We ran r2SCAN+rVV10 on Si dangling bond with two N and one O back bonds near the Si(001)/Si2N2O interface (3.4 Å into the amorphous Si2N2O from interface 2, total charge 0, reaction: Si• + HF → Si-F + H) (remark: one path at one site in one model; an end point may not be fully relaxed; not checked against measurements) and found that its reaction energy from separated reactants to separated products is -0.11 eV.